DFT results

[MACE-MPA-0 (machine-learned potential)] Cu2GaAlO4 in Pmma, neutral Ga-on-Cu antisite (site 2 of 2), 32-atom cell, from the pure elements: E_form = 0.00 eV
[DFT-r2SCAN] KIrS2 in R3m, (11-20) surface, 16.6 Å film: ionization potential (IP) = 3.45 eV
[DFT-r2SCAN] KRb2TiCl6 in No. 148: ΔEf = -2.16 eV atom⁻¹
[DFT-HSE06] CrSeBr, Sb substitutional on Se (Sb_Se) in a sheet, site fraction 1/12: calculated widest gap in the density of states around EF = 0.752 eV, calculated E_LUMO − E_HOMO = 0.752 eV, net magnetic moment of the simulation cell (spin only) = 37 μB, maximum spin magnetic moment on a single atom = 3.326 μB
[MACE-MPA-0 (machine-learned potential)] (10-10) Pd2Sn surface in No. 189, slab thickness = 19.2 Å: surface energy σ = 1.15 J/m2
[DFT-PBEsol] YRhGa in No. 62, neutral missing Rh atom (v_Rh), 24-site supercell: electronic density of states near the Fermi level (within about 0.4 eV) = 0.576 states/eV per atom
[BEEF-vdW] Ag5Cu6Al in No. 8, neutral missing Cu atom (v_Cu) (site 5 of 6), 36-atom supercell, elemental reference states (remark: doubtful: it includes the strain energy of another functional's geometry): E_form = 0.63 eV
[DFT-HSE06] Hf2TiTe6, neutral missing Hf atom (v_Hf) in a sheet, 27-site supercell: work function Φ = 5.49 eV
[HSE06+D3] OsHBr2Cl4 in No. 12: maximum spin magnetic moment on a single atom = 2.088 μB, energy of mixing ΔE_mix (reference states: OsHBr6 and OsHCl6, both in space group C2/m) = 4.486 meV per atom
[N12] SnMoO4 in No. 109 (remark: not the ground state; doubtful: it includes the strain energy of another functional's geometry): ΔEf = -1.68 eV atom⁻¹
[r2SCAN+rVV10] Mo3VS6Se2 in No. 187, neutral H interstitial (H_i), 36-site supercell: largest displacement of a host atom = 0.053 Å
[SCAN+rVV10] CaAgCuSi2 in No. 119: electronic density of states near the Fermi level (within about 0.2 eV) = 0.272 states/eV per atom
[PET-OMat-S (machine-learned potential)] CaCuAl in No. 62: Voigt–Reuss–Hill shear modulus = 28.52 GPa, Young's modulus (Voigt–Reuss–Hill average) = 73.32 GPa, ν_VRH = 0.285, aggregate compressional wave velocity VP = 5.129 km s⁻¹, polycrystalline transverse sound velocity = 2.810 km s⁻¹, Debye temperature from elastic wave velocities = 343.6 K
[DFT (LDA)] Ag2GeSTe2 in Cmc21, (100) surface, 6.5 Å film: conduction band minimum below the vacuum level = 4.57 eV
[DFT-HSE06] (11-20) LuScO3 surface in No. 194, slab thickness = 3.5 Å: ionization potential (IP) = 6.57 eV
[MACE-MPA-0 (machine-learned potential)] Ni6GaAl5 in No. 65: Voigt–Reuss–Hill shear modulus = 63.37 GPa, Young's modulus (Voigt–Reuss–Hill average) = 169.0 GPa, ν_VRH = 0.333, aggregate compressional wave velocity VP = 6.300 km s⁻¹, polycrystalline transverse sound velocity = 3.150 km s⁻¹, Debye temperature from elastic wave velocities = 458.7 K